Relaxed structures from a DFT study of these cases:
- a Si dangling bond (backed by three O) with added H near the interface of SiO2 on Si(001) under 1.5% biaxial tension
- a Si dangling bond (backed by three O) near the interface of SiO2 on Si(001) under 1.5% biaxial tension

They can include metastable forms and reference structures, such as a clean host or a free molecule. Learned potentials proposed many of the starting structures, and made any amorphous part.

A periodic cell (H7O69Si133, charge +1), relaxed in r2SCAN:
209
Lattice="11.0519 0 0 0 11.0519 0 0.5807 0.1501 29.684" pbc="T T T"
O 2.863 8.323 0.145
O 8.449 2.744 0.245
Si 4.476 4.17 0.637
Si 1.708 7.221 0.61
Si 3.987 9.452 0.627
Si 1.326 1.294 0.694
Si 9.304 9.242 0.722
Si 7.369 1.601 0.775
Si 9.56 3.825 0.843
Si 7.589 7.508 0.756
Si 2.885 5.506 1.83
Si 8.447 5.606 1.948
Si 0.104 8.332 1.949
Si 5.676 8.34 1.911
Si 2.872 0.028 1.954
Si 5.765 2.812 2.041
Si 0.06 2.655 2.135
Si 8.438 11.012 2.06
Si 4.304 6.878 3.231
Si 4.294 1.405 3.295
Si 1.519 4.149 3.276
Si 9.866 6.893 3.34
Si 1.478 9.712 3.321
Si 7.084 4.235 3.368
Si 6.958 9.719 3.365
Si 9.789 1.292 3.471
Si 2.903 2.784 4.64
Si 2.902 8.282 4.591
Si 8.41 8.296 4.639
Si 5.626 0.044 4.711
Si 8.426 2.783 4.701
Si 0.173 5.516 4.681
Si 5.647 5.558 4.68
Si 0.147 11.019 4.767
Si 1.527 1.403 6.025
Si 7.025 1.42 6.041
Si 9.831 4.142 6.03
Si 4.273 4.163 6.012
Si 1.546 6.919 6.001
Si 7.039 6.934 6.018
Si 9.778 9.647 6.046
Si 4.246 9.67 5.998
Si 8.427 5.53 7.346
Si 0.144 2.764 7.385
Si 5.649 2.796 7.372
Si 2.906 5.544 7.372
Si 5.646 8.315 7.358
Si 11.186 8.274 7.355
Si 2.885 11.057 7.358
Si 8.411 11.069 7.373
Si 4.264 1.402 8.687
Si 9.798 1.389 8.735
Si 1.526 4.149 8.716
Si 7.048 4.165 8.713
Si 4.284 6.93 8.728
Si 9.811 6.895 8.698
Si 1.495 9.676 8.702
Si 7.014 9.7 8.715
Si 11.186 5.514 10.047
Si 8.409 8.281 10.011
Si 5.624 11.101 10.044
Si 2.913 2.773 10.06
Si 8.412 2.783 10.078
Si 5.678 5.544 10.065
Si 2.881 8.318 10.061
Si 11.182 11.047 10.068
Si 1.536 1.383 11.398
Si 6.977 1.426 11.412
Si 4.305 4.158 11.412
Si 9.814 4.16 11.423
Si 1.518 6.886 11.386
Si 7.059 6.926 11.412
Si 9.768 9.643 11.366
Si 4.244 9.742 11.401
Si 11.219 2.762 12.72
Si 2.94 5.542 12.743
Si 11.127 8.218 12.693
Si 5.648 8.352 12.675
Si 8.335 11.018 12.657
Si 5.644 2.82 12.842
Si 8.441 5.546 12.79
Si 2.884 11.096 12.822
Si 9.737 1.342 13.901
Si 4.319 7.005 14.047
Si 1.441 9.583 13.988
Si 1.574 4.139 14.076
Si 6.98 9.684 14.083
Si 4.261 1.452 14.237
Si 7.065 4.221 14.192
Si 9.812 6.902 14.182
Si 11.03 10.927 15.21
Si 8.509 2.721 15.361
Si 2.834 8.292 15.373
Si 8.383 8.341 15.45
Si 11.264 5.478 15.451
Si 5.814 5.836 15.473
Si 5.665 11.078 15.505
Si 3.078 3.048 15.596
O 1.055 0.905 15.906
Si 10.265 3.691 16.612
Si 7.381 1.175 16.734
Si 4.244 4.727 16.705
Si 4.081 9.758 16.694
Si 9.515 9.929 16.713
Si 1.797 6.668 16.762
Si 0.829 2.04 17.037
Si 7.017 7.23 17.015
O 2.343 2.644 17.066
O 3.034 5.707 17.282
O 8.463 11.09 17.256
H 3.201 10.67 17.483
O 6.847 2.057 18.016
H 9.868 4.049 17.992
O 5.068 4.075 17.964
O 10.116 9.141 18.031
O 1.045 7.325 18.067
Si 5.492 8.633 18.134
O 11.391 1.222 18.354
Si 6.398 3.477 18.65
O 7.634 4.541 18.674
O 9.66 6.566 18.728
Si 10.717 7.814 18.755
Si 8.086 6.112 18.874
O 6.115 9.92 18.982
O 4.924 7.608 19.308
Si 11.145 1.22 19.936
O 5.947 3.167 20.171
O 9.545 1.191 20.302
O 11.052 8.285 20.278
O 4.859 0.751 20.529
O 0.78 2.561 20.496
O 7.832 6.376 20.487
Si 5.814 10.497 20.46
O 0.72 10.898 20.552
O 3.382 2.878 20.894
Si 4.702 7.77 20.903
Si 4.869 2.297 20.985
O 1.767 4.969 21.086
O 7.235 10.956 21.065
O 3.173 7.339 21.227
Si 11.099 9.589 21.236
Si 1.894 3.35 21.348
O 5.07 9.31 21.299
Si 8.743 0.303 21.393
O 9.58 10.002 21.675
O 5.653 6.794 21.785
Si 7.149 6.217 21.936
Si 2.447 6.119 22.003
O 7.097 4.638 22.445
O 5.456 2.449 22.524
O 0.861 9.229 22.581
O 8.647 1.218 22.75
O 3.595 5.306 22.824
O 1.57 2.947 22.878
O 1.419 6.716 23.095
O 7.9 7.038 23.113
Si 6.238 3.597 23.303
H 1.984 3.428 23.602
Si 0.749 8.063 23.693
O 10.259 7.739 23.995
Si 8.267 1.173 24.284
O 7.254 2.637 24.408
O 5.361 4.349 24.41
Si 3.978 5.217 24.374
Si 8.794 7.293 24.44
O 7.387 10.942 24.687
O 2.768 4.375 25.046
O 4.21 6.671 25.006
O 1.454 8.538 25.055
O 9.515 1.517 25.214
H 7.114 2.955 25.32
O 8.874 5.881 25.257
O 8.191 8.499 25.369
O 5.653 8.889 25.459
H 2.908 10.578 25.451
Si 7.079 9.641 25.675
O 0.845 2.762 25.904
Si 4.722 7.724 26.135
Si 2.257 9.452 26.13
Si 2.14 3.636 26.348
Si 10.41 2.273 26.364
O 9.546 3.632 26.662
Si 9.2 5.239 26.716
O 3.423 8.472 26.757
O 3.316 2.698 26.931
O 5.608 4.106 27.094
O 7.085 10.317 27.146
O 5.588 6.823 27.185
O 1.221 10.062 27.225
O 10.461 6.055 27.337
O 5.516 1.437 27.407
O 1.754 4.791 27.389
O 10.61 1.141 27.503
O 7.837 5.399 27.568
Si 4.743 2.839 27.682
Si 6.239 5.458 27.798
Si 6.281 0.219 28.198
Si 11.289 10.881 28.232
Si 0.658 5.581 28.28
O 10.163 9.871 28.823
O 1.442 6.805 28.979
H 7.88 7.427 29.002
O 5.209 10.343 28.975
O 7.347 0.952 29.152
O 4.519 3.178 29.242
O 11.071 4.512 29.291
H 2.453 2.356 29.363
O 5.918 5.385 29.38
O 1.042 0.328 29.529

A periodic cell (H7O69Si133, charge +1), relaxed in r2SCAN:
209
Lattice="11.0519 0 0 0 11.0519 0 0.5807 0.1501 29.684" pbc="T T T"
O 2.859 8.308 0.154
O 8.425 2.737 0.286
Si 4.463 4.122 0.636
Si 1.703 7.197 0.594
Si 3.989 9.434 0.628
Si 1.313 1.27 0.709
Si 9.29 9.214 0.731
Si 7.356 1.577 0.797
Si 7.574 7.482 0.774
Si 9.511 3.825 0.908
Si 2.88 5.485 1.823
Si 0.093 8.301 1.945
Si 5.666 8.325 1.925
Si 2.873 0.015 1.959
Si 8.404 5.594 2.006
Si 0.053 2.648 2.143
Si 5.744 2.781 2.058
Si 8.434 10.989 2.071
Si 4.289 6.862 3.234
Si 4.28 1.385 3.314
Si 1.511 4.142 3.28
Si 1.467 9.694 3.314
Si 7.045 4.216 3.396
Si 9.854 6.882 3.357
Si 6.949 9.705 3.376
Si 9.783 1.278 3.477
Si 2.891 2.776 4.648
Si 2.891 8.272 4.592
Si 5.619 0.031 4.723
Si 8.415 2.771 4.707
Si 0.167 5.508 4.69
Si 5.621 5.551 4.699
Si 8.403 8.29 4.651
Si 0.142 11.005 4.769
Si 1.517 1.395 6.03
Si 7.017 1.413 6.05
Si 9.821 4.135 6.034
Si 4.253 4.158 6.026
Si 1.536 6.915 6.007
Si 7.028 6.928 6.024
Si 4.236 9.66 6.003
Si 9.77 9.644 6.053
Si 8.419 5.529 7.349
Si 5.642 2.796 7.375
Si 11.187 2.761 7.389
Si 2.893 5.544 7.381
Si 5.639 8.312 7.364
Si 11.179 8.273 7.359
Si 2.88 11.055 7.362
Si 8.406 11.068 7.38
Si 4.259 1.406 8.689
Si 9.79 1.39 8.74
Si 1.515 4.152 8.72
Si 7.039 4.168 8.715
Si 4.275 6.932 8.732
Si 9.803 6.898 8.7
Si 1.488 9.679 8.703
Si 7.007 9.702 8.719
Si 5.623 0.059 10.046
Si 11.179 5.523 10.049
Si 8.406 8.289 10.014
Si 2.909 2.78 10.06
Si 8.405 2.79 10.078
Si 5.673 5.552 10.066
Si 2.875 8.325 10.062
Si 11.178 11.051 10.071
Si 1.532 1.392 11.396
Si 6.978 1.436 11.418
Si 4.299 4.168 11.412
Si 9.805 4.17 11.418
Si 1.509 6.899 11.388
Si 7.054 6.937 11.411
Si 9.765 9.652 11.372
Si 4.237 9.758 11.394
Si 11.213 2.774 12.711
Si 2.933 5.556 12.739
Si 11.127 8.236 12.703
Si 5.647 8.378 12.664
Si 8.345 11.037 12.667
Si 5.641 2.833 12.841
Si 8.438 5.559 12.784
Si 2.882 11.111 12.819
Si 9.752 1.361 13.918
Si 4.311 7.036 14.025
Si 1.439 9.613 13.999
Si 1.558 4.15 14.063
Si 6.976 9.708 14.08
Si 4.256 1.467 14.233
Si 7.066 4.237 14.184
Si 9.808 6.911 14.18
Si 11.028 10.941 15.243
Si 8.513 2.743 15.363
Si 11.257 5.483 15.448
Si 5.806 5.865 15.432
Si 2.839 8.319 15.372
Si 8.371 8.352 15.436
Si 5.667 11.107 15.508
Si 3.056 3.06 15.575
O 1.025 0.862 16.051
Si 10.265 3.7 16.631
Si 4.234 4.751 16.641
Si 7.388 1.201 16.739
Si 1.797 6.683 16.738
Si 4.083 9.791 16.697
Si 9.497 9.929 16.707
Si 6.997 7.251 16.985
Si 0.834 2.061 17.117
O 2.344 2.672 17.059
O 3.036 5.722 17.258
O 8.465 11.107 17.252
H 3.203 10.7 17.487
O 5.095 4.089 17.865
O 6.881 2.091 18.031
H 9.85 4.082 17.998
O 1.042 7.328 18.047
O 10.118 9.155 18.026
Si 5.507 8.67 18.12
O 0.414 1.353 18.519
Si 6.407 3.529 18.605
O 7.636 4.595 18.674
O 9.65 6.585 18.712
Si 10.719 7.822 18.737
Si 8.067 6.172 18.848
O 6.174 9.925 18.987
O 4.92 7.647 19.294
Si 11.07 1.196 20.062
O 5.868 3.286 20.108
O 9.463 1.06 20.314
O 11.078 8.259 20.26
O 4.914 0.853 20.395
O 7.771 6.505 20.44
Si 5.784 10.551 20.428
O 3.224 2.823 20.548
O 0.681 10.875 20.651
Si 4.75 2.38 20.814
O 0.573 2.53 20.813
Si 4.653 7.903 20.865
O 3.221 7.207 21.2
O 4.786 9.488 21.166
O 7.171 10.868 21.183
O 1.804 4.864 21.317
Si 11.079 9.519 21.275
Si 1.901 3.221 21.395
Si 8.704 0.199 21.475
O 9.545 9.876 21.691
Si 7.122 6.436 21.91
O 5.723 7.223 21.861
Si 2.582 6.038 22.085
O 6.688 4.9 22.313
O 5.059 2.723 22.396
O 0.872 9.091 22.586
O 8.742 1.103 22.81
O 2.146 2.749 22.926
O 3.891 5.242 22.889
Si 5.464 4.142 22.968
O 8.036 7.024 23.1
O 1.711 6.677 23.274
H 1.404 2.598 23.516
Si 0.859 7.993 23.77
O 10.402 7.546 24.071
Si 8.285 1.118 24.349
O 7.252 2.366 24.496
Si 8.89 7.188 24.477
O 5.282 4.334 24.557
Si 3.939 5.264 24.602
O 7.567 10.749 24.688
O 4.199 6.755 25.061
O 1.53 8.578 25.102
O 9.631 1.376 25.227
O 2.648 4.547 25.169
O 8.899 5.749 25.235
H 6.841 2.559 25.344
O 8.291 8.352 25.456
O 5.759 8.836 25.514
H 2.947 10.628 25.536
Si 7.211 9.552 25.721
O 0.872 2.696 25.834
Si 4.785 7.75 26.22
Si 2.317 9.482 26.2
Si 10.443 2.192 26.361
Si 2.115 3.592 26.377
O 9.604 3.55 26.702
Si 9.22 5.141 26.707
O 3.499 8.525 26.831
O 3.352 2.677 26.858
O 5.608 4.08 27.13
O 5.604 6.777 27.235
O 7.152 10.275 27.181
O 10.489 5.99 27.291
O 1.266 10.039 27.303
O 5.521 1.393 27.419
O 1.701 4.603 27.543
O 10.694 1.135 27.565
O 7.869 5.344 27.576
Si 4.748 2.8 27.678
Si 6.275 5.406 27.827
Si 6.308 0.179 28.2
Si 0.634 5.548 28.309
Si 11.305 10.848 28.287
O 10.154 9.838 28.831
O 1.466 6.783 28.939
H 7.871 7.379 29.022
O 5.232 10.3 28.974
O 7.347 0.932 29.171
O 4.486 3.141 29.237
H 2.404 2.284 29.316
O 10.98 4.609 29.388
O 5.953 5.324 29.411
O 1.014 0.256 29.628

A periodic cell (H7O69Si133, charge +1), relaxed in r2SCAN:
209
Lattice="11.0519 0 0 0 11.0519 0 0.5807 0.1501 29.684" pbc="T T T"
O 2.848 8.321 0.146
O 8.449 2.744 0.236
Si 1.691 7.219 0.603
Si 3.971 9.451 0.629
Si 1.313 1.283 0.714
Si 4.444 4.185 0.659
Si 7.576 7.505 0.745
Si 9.282 9.25 0.713
Si 7.352 1.61 0.753
Si 9.569 3.817 0.83
Si 2.862 5.517 1.849
Si 8.449 5.605 1.932
Si 0.087 8.338 1.937
Si 5.665 8.338 1.908
Si 2.866 0.025 1.966
Si 5.758 2.821 2.035
Si 0.052 2.654 2.146
Si 8.416 11.019 2.051
Si 4.294 6.883 3.237
Si 4.292 1.409 3.295
Si 1.506 4.152 3.287
Si 9.858 6.895 3.332
Si 1.467 9.709 3.321
Si 7.084 4.237 3.36
Si 6.947 9.719 3.361
Si 9.774 1.289 3.471
Si 2.899 2.786 4.642
Si 2.895 8.286 4.596
Si 8.404 8.298 4.633
Si 5.62 0.046 4.711
Si 8.419 2.786 4.701
Si 0.162 5.522 4.684
Si 5.645 5.56 4.676
Si 0.138 11.019 4.767
Si 1.523 1.404 6.025
Si 7.021 1.422 6.042
Si 9.825 4.145 6.032
Si 4.272 4.165 6.011
Si 1.541 6.92 6.003
Si 7.035 6.937 6.017
Si 9.772 9.646 6.045
Si 4.241 9.674 6.001
Si 8.424 5.535 7.348
Si 5.647 2.798 7.372
Si 11.194 2.768 7.385
Si 2.904 5.546 7.371
Si 5.644 8.319 7.358
Si 11.183 8.275 7.356
Si 2.883 11.061 7.361
Si 8.409 11.07 7.373
Si 4.265 1.405 8.691
Si 9.798 1.39 8.734
Si 1.527 4.152 8.717
Si 7.047 4.167 8.713
Si 4.283 6.933 8.727
Si 9.81 6.897 8.701
Si 1.494 9.678 8.701
Si 7.014 9.702 8.718
Si 8.412 8.286 10.016
Si 5.628 0.054 10.051
Si 2.915 2.777 10.062
Si 8.412 2.784 10.078
Si 5.68 5.548 10.063
Si 11.188 5.52 10.051
Si 2.881 8.322 10.061
Si 11.183 11.048 10.067
Si 1.54 1.381 11.395
Si 6.988 1.428 11.422
Si 4.309 4.162 11.411
Si 9.815 4.16 11.421
Si 1.519 6.896 11.391
Si 7.061 6.927 11.412
Si 9.772 9.648 11.372
Si 4.247 9.743 11.401
Si 11.221 2.758 12.713
Si 2.948 5.551 12.739
Si 11.133 8.231 12.706
Si 5.654 8.357 12.675
Si 8.351 11.022 12.675
Si 5.65 2.826 12.845
Si 8.443 5.546 12.789
Si 2.889 11.098 12.822
Si 9.759 1.344 13.925
Si 4.328 7.012 14.048
Si 1.449 9.598 14.008
Si 1.578 4.137 14.052
Si 6.986 9.683 14.09
Si 4.271 1.448 14.233
Si 7.072 4.227 14.198
Si 9.811 6.904 14.181
Si 11.032 10.92 15.255
Si 8.511 2.721 15.37
Si 11.271 5.472 15.425
Si 2.851 8.3 15.38
Si 5.824 5.85 15.478
Si 8.369 8.323 15.463
Si 5.673 11.079 15.513
Si 3.088 3.057 15.564
O 1.027 0.846 16.06
Si 10.265 3.704 16.607
Si 7.39 1.171 16.748
Si 4.255 4.724 16.684
Si 1.807 6.653 16.729
Si 4.091 9.768 16.713
Si 9.502 9.901 16.721
O 2.357 2.675 17.041
Si 7.005 7.236 17.046
Si 0.843 2.083 17.08
O 3.039 5.693 17.267
O 8.471 11.081 17.27
H 3.204 10.688 17.484
O 5.067 4.056 17.943
O 6.855 2.048 18.033
H 9.871 4.082 17.983
O 1.032 7.283 18.03
O 10.118 9.12 18.043
Si 5.493 8.658 18.174
O 0.441 1.434 18.514
Si 6.389 3.469 18.654
O 7.622 4.535 18.691
Si 10.723 7.778 18.74
O 9.648 6.548 18.751
Si 8.067 6.108 18.904
O 6.114 9.935 19.044
O 4.899 7.631 19.335
Si 11.103 1.219 20.038
O 5.905 3.168 20.165
O 11.144 8.224 20.25
O 9.502 1.15 20.315
O 7.799 6.38 20.506
Si 5.786 10.517 20.519
O 4.815 0.764 20.569
O 0.688 10.876 20.576
O 0.67 2.501 20.854
O 3.328 2.868 20.868
Si 4.689 7.78 20.932
Si 4.855 2.314 21.019
O 1.708 4.98 21.16
Si 11.067 9.527 21.198
O 7.179 11.012 21.162
Si 1.903 3.389 21.33
O 3.15 7.346 21.251
O 5.036 9.32 21.341
Si 8.735 0.223 21.421
O 9.501 9.851 21.487
O 5.621 6.789 21.805
Si 7.115 6.185 21.962
Si 2.428 6.157 22.058
O 7.066 4.619 22.43
O 5.327 2.533 22.552
O 0.781 9.231 22.587
O 8.887 1 22.826
O 3.552 5.295 22.851
O 1.782 3.058 23.039
O 1.384 6.737 23.133
O 7.859 7.025 23.134
H 1.023 2.556 23.369
Si 6.316 3.528 23.375
Si 0.686 8.084 23.722
H 2.222 3.595 23.826
O 10.208 7.737 24.017
O 7.323 2.583 24.218
Si 8.219 1.226 24.275
O 5.403 4.372 24.422
Si 4.028 5.193 24.387
Si 8.737 7.297 24.469
O 7.348 10.954 24.666
O 2.773 4.266 24.975
O 4.144 6.639 25.058
O 1.403 8.58 25.066
O 9.483 1.499 25.258
O 8.848 5.896 25.293
O 8.135 8.509 25.382
O 5.606 8.891 25.425
H 2.872 10.604 25.448
Si 7.028 9.677 25.645
O 0.802 2.744 25.794
Si 4.691 7.741 26.139
Si 2.227 9.48 26.139
Si 2.07 3.624 26.331
Si 10.363 2.276 26.369
O 9.592 3.667 26.711
Si 9.133 5.238 26.75
O 3.389 8.495 26.751
O 3.2 2.705 27.002
O 5.406 4.187 27.12
O 7.003 10.341 27.126
O 1.629 4.854 27.246
O 5.56 6.872 27.207
O 1.209 10.09 27.244
O 5.422 1.466 27.449
O 10.343 6.096 27.437
O 10.65 1.195 27.541
O 7.745 5.343 27.566
Si 4.654 2.865 27.718
Si 6.154 5.474 27.806
Si 6.229 0.247 28.19
Si 0.603 5.597 28.269
Si 11.276 10.904 28.254
O 10.135 9.893 28.817
O 1.443 6.786 28.965
H 7.863 7.416 28.993
O 5.183 10.356 28.989
O 7.319 0.97 29.133
O 4.462 3.188 29.288
O 11.119 4.479 29.291
H 2.416 2.332 29.363
O 5.868 5.409 29.399
O 1.018 0.305 29.576

A periodic cell (H7O69Si133, charge -1), relaxed in r2SCAN:
209
Lattice="11.0519 0 0 0 11.0519 0 0.5807 0.1501 29.684" pbc="T T T"
O 2.869 8.299 0.179
O 8.459 2.717 0.263
Si 4.454 4.138 0.64
Si 1.71 7.193 0.606
Si 4.002 9.435 0.608
Si 1.31 1.27 0.697
Si 7.364 1.568 0.742
Si 7.589 7.485 0.746
Si 9.305 9.223 0.711
Si 9.571 3.795 0.85
Si 2.873 5.478 1.843
Si 2.876 0.009 1.943
Si 8.445 5.584 1.94
Si 0.102 8.311 1.943
Si 5.677 8.315 1.908
Si 5.769 2.787 2.029
Si 8.431 10.989 2.053
Si 0.053 2.624 2.158
Si 4.299 6.855 3.229
Si 4.294 1.388 3.287
Si 1.508 4.129 3.286
Si 9.861 6.874 3.333
Si 1.479 9.694 3.312
Si 7.082 4.212 3.36
Si 6.954 9.698 3.361
Si 9.776 1.261 3.479
Si 2.902 2.765 4.639
Si 2.9 8.265 4.586
Si 8.407 8.278 4.636
Si 5.621 0.026 4.706
Si 8.421 2.765 4.702
Si 0.164 5.501 4.684
Si 5.645 5.538 4.676
Si 0.145 10.995 4.767
Si 1.523 1.386 6.023
Si 7.018 1.405 6.04
Si 4.27 4.148 6.011
Si 9.823 4.127 6.031
Si 1.541 6.905 5.998
Si 7.034 6.918 6.015
Si 9.775 9.628 6.046
Si 4.241 9.655 5.995
Si 8.422 5.518 7.347
Si 5.645 2.782 7.372
Si 11.192 2.752 7.384
Si 2.901 5.531 7.369
Si 5.642 8.303 7.356
Si 11.183 8.258 7.356
Si 2.881 11.043 7.357
Si 8.407 11.056 7.371
Si 4.258 1.391 8.687
Si 9.792 1.379 8.733
Si 1.521 4.14 8.716
Si 7.041 4.154 8.714
Si 4.277 6.921 8.726
Si 9.806 6.883 8.7
Si 1.49 9.665 8.701
Si 7.008 9.69 8.715
Si 8.405 8.274 10.011
Si 5.619 11.094 10.047
Si 2.91 2.765 10.059
Si 8.406 2.775 10.08
Si 5.674 5.538 10.062
Si 11.182 5.507 10.052
Si 2.875 8.309 10.064
Si 11.177 11.037 10.065
Si 1.532 1.374 11.393
Si 6.97 1.423 11.418
Si 4.3 4.156 11.409
Si 9.807 4.154 11.426
Si 1.508 6.883 11.394
Si 7.053 6.921 11.411
Si 9.761 9.639 11.366
Si 4.239 9.735 11.402
Si 11.215 2.751 12.715
Si 2.939 5.54 12.744
Si 11.115 8.22 12.701
Si 5.645 8.349 12.678
Si 8.33 11.012 12.66
Si 5.639 2.828 12.845
Si 8.433 5.544 12.793
Si 2.879 11.092 12.821
Si 9.734 1.337 13.902
Si 1.435 9.586 13.996
Si 1.569 4.13 14.065
Si 4.322 7.001 14.052
Si 6.978 9.679 14.09
Si 4.256 1.454 14.231
Si 7.057 4.231 14.205
Si 9.792 6.907 14.189
Si 11.019 10.927 15.225
Si 8.509 2.724 15.355
Si 11.258 5.474 15.425
Si 2.841 8.297 15.368
Si 5.816 5.858 15.499
Si 8.352 8.33 15.479
Si 5.666 11.09 15.495
Si 3.072 3.047 15.592
O 1.028 0.915 15.924
Si 10.256 3.707 16.605
Si 7.379 1.187 16.738
Si 4.247 4.721 16.706
Si 1.792 6.659 16.731
Si 4.072 9.791 16.678
Si 9.503 9.92 16.723
Si 0.812 2.056 17.058
O 2.33 2.652 17.054
Si 6.983 7.256 17.083
O 8.453 11.09 17.244
O 3.021 5.694 17.252
H 3.159 10.724 17.398
O 6.854 2.087 17.994
O 5.07 4.076 17.955
H 9.834 4.09 17.968
O 1.012 7.303 18.007
O 10.111 9.128 18.023
Si 5.438 8.695 18.176
O 11.357 1.274 18.373
Si 6.392 3.486 18.68
O 7.618 4.564 18.687
O 9.638 6.572 18.735
Si 10.716 7.8 18.756
Si 8.065 6.129 18.96
O 6.057 9.973 19.02
O 4.766 7.684 19.278
Si 11.108 1.245 19.973
O 5.934 3.143 20.169
O 11.154 8.269 20.233
O 9.512 1.178 20.31
O 0.744 2.589 20.527
O 7.814 6.41 20.538
Si 5.774 10.525 20.534
O 0.708 10.91 20.518
O 4.817 0.778 20.599
O 3.346 2.937 20.795
Si 4.608 7.773 20.904
Si 4.824 2.346 21.034
O 7.204 10.982 21.108
O 1.702 4.997 21.179
Si 11.107 9.578 21.196
O 3.078 7.366 21.252
O 5.028 9.302 21.313
Si 8.747 0.245 21.421
Si 1.884 3.375 21.369
O 9.539 9.888 21.48
O 5.551 6.714 21.645
Si 7.067 6.247 22.002
Si 2.369 6.169 22.099
O 7.048 4.669 22.459
O 0.852 9.287 22.549
O 5.331 2.564 22.551
O 8.838 1.023 22.818
O 1.662 2.883 22.886
O 3.532 5.372 22.898
O 1.342 6.808 23.161
O 7.584 7.219 23.17
H 9.612 6.204 23.253
Si 6.31 3.559 23.395
H 2.064 3.368 23.616
Si 0.747 8.205 23.762
O 7.302 2.586 24.233
Si 8.921 7.147 24.237
Si 8.205 1.227 24.287
O 10.312 8.098 24.301
O 5.379 4.373 24.443
Si 4 5.2 24.423
O 7.364 10.943 24.688
O 1.689 8.735 24.963
O 2.792 4.31 25.066
O 4.173 6.64 25.112
O 9.468 1.512 25.27
O 8.159 8.408 25.302
O 8.796 5.915 25.39
O 5.624 8.902 25.472
Si 7.131 9.575 25.6
H 3.074 10.716 25.708
O 0.829 2.714 25.895
Si 4.747 7.732 26.168
Si 2.367 9.524 26.19
Si 2.107 3.599 26.344
Si 10.373 2.267 26.368
O 9.61 3.648 26.774
Si 9.144 5.231 26.773
O 3.456 8.478 26.843
O 3.247 2.663 27.015
O 7.089 10.271 27.119
O 5.478 4.142 27.154
O 5.612 6.846 27.246
O 1.242 10.046 27.263
O 5.483 1.42 27.446
O 1.689 4.781 27.355
O 10.624 1.146 27.541
O 10.377 6.059 27.488
Si 4.704 2.818 27.7
O 7.801 5.293 27.697
Si 6.205 5.449 27.824
Si 6.297 0.18 28.139
Si 11.29 10.876 28.225
Si 0.632 5.557 28.29
O 10.165 9.858 28.834
O 1.456 6.768 28.994
H 7.87 7.398 29
O 5.234 10.318 28.982
O 7.352 0.91 29.141
O 4.507 3.119 29.291
H 2.423 2.35 29.381
O 11.157 4.481 29.375
O 5.859 5.39 29.425
O 1.02 0.295 29.569
